DFT results

At the transition-state theory on r2SCAN+rVV10 level, the reaction Si-O + H2S → Si-SH + H-O of one molecule with one Si-O bond in fluorosilicate glass (SiOF) with 7% F (modelled as Si36F8O68) (at one 1.61 Å bond picked as typical, with the attacked Si bonded to 4 O, and the leaving O to 2 Si at an angle of 168° to the bond) (remark: not checked against measurements; the glass is a bond-switching model; rough, as the saddle's unstable mode wasn't resolved; no tunnelling or back reaction) shows a log₁₀ A (pre-exponential factor A in s⁻¹, with zero-point correction, 25 °C) of 11.7, an intrinsic rate constant at 400 °C with the molecule in place at the bond (log10 of the value in s⁻¹) of -3.2, a log10 of the reaction rate per bond in s⁻¹ at 400 °C, in equilibrium with the gas at 1 bar of -12.5, a log₁₀ A (pre-exponential factor A in s⁻¹, with zero-point correction, 400 °C) of 11.7, an intrinsic rate constant at 900 °C with the molecule in place at the bond (log10 of the value in s⁻¹) of 3.2 and a log10 of the reaction rate per bond in s⁻¹ at 900 °C, in equilibrium with the gas at 1 bar of -5.2.

According to r2SCAN on HSE06 geometries, an O-site vacancy complexed with a Si dopant on a Hf site in ordered Hf0.5Zr0.5O2 [Pc, monoclinic] (polar orthorhombic phase, Hf and Zr in alternate (001) planes, charge -1, spin 1/2, on the O site with 2 Hf and 1 Zr at a mean 2.11 Å, about C1 symmetry, nucleus: O with 1 Hf at 2.02 Å and 2 Zr at 2.03 to 2.10 Å, 3.1 Å from the atom with the most spin) has a CQ(¹⁷O) of -0.97 MHz and a N↑ − N↓ in the atom's Voronoi cell of 0.022 electrons.

At the RPBE on rescaled r2SCAN geometries level, a free-standing [100] nanowire (d = 0.62 nm) of HfAl3 [I4/mmm, tetragonal] (D022 structure, 7 atoms per repeat, as Al5Hf2) (remark: run without spin, though it may be magnetic) shows a density of states at the Fermi level of 0.943 states/(eV atom).

According to r2SCAN ΔSCF, an In atom (with a share of the trapped electrons; neighbours O at 2.11, 2.13 and 2.13 Å; nearest metal Ga at 2.63 Å; 1.46 Å from the defect) at an O vacancy (charge 0; the missing O was bonded to 2 In and 1 Ga; nearest metals In at 1.5 Å, Ga at 1.7 Å, Zn at 2.5 Å, In at 2.7 Å and Ga at 3.0 Å) in low-density amorphous InGaZnO4 (4.75 g/cm³) (remark: not checked against measurements; a learned potential made the glass; includes a lasting rearrangement of the glass) has an In 3d core-level binding energy shift relative to the In average in the defect-free film of -0.05 eV.

According to HSE06 ΔSCF on r2SCAN+rVV10 geometries, an F atom (in F5W; bonded to W; accepting an H bond from O; one of 5 alike) of the adsorbed product of the step O-H* + WF6 → O-WF5* + HF on Si0.5Ge0.5(100) surface with OH bound to the Si atom and H to the Ge atom of each dimer, on alternating sides of the row (coverage 0.82 per nm²) (remark: not checked against measurements; one random arrangement of the alloy; the product may have lower forms; less sure, as electrons probably drifted into a level that the hole pulls down) has a F 1s core-level shift (CLS) from the line of F bound to W in gas-phase WF6 of -3.48 eV.

According to r2SCAN + T-matrix, a P dopant on a Ga site in GaAs (neutral) (remark: not checked against measurements) has a first (lowest) phonon-scattering resonance frequency, from phase shifts, whether sharp or broad of 1.5 THz.

At the HISS level, a regular Ga atom (as a self-trapping site) near the interface of amorphous SiO2 on amorphous InGaZnO4 (2.0 Å into the amorphous InGaZnO4 from interface 1, at a site bonded to 4 O, Fermi level at the VBM of amorphous InGaZnO4) (remark: one site in one model; not checked against measurements) shows an E_f(q = 0) relative to the neutral as-built site of 0.00 eV.

According to rev-vdW-DF2, the band of the rock of CH2 bonded to two C (mixed with the C-C stretch of CH2 bonded to two C; the 3rd highest in wavenumber of 5 such; one mode per cell) at the reacting site after the step O-H* + Ir(EtCp)(cod) → O-Ir(cod)* + EtCpH (cod = 1,5-cyclooctadiene) on α-cristobalite SiO2(101) with 4.9 single silanols per nm² (1.6 nm² cell) (remark: not checked against measurements; the product may have lower forms) has an absolute IR intensity A per cell (E-field perpendicular to the surface) of 6.5 km/mol.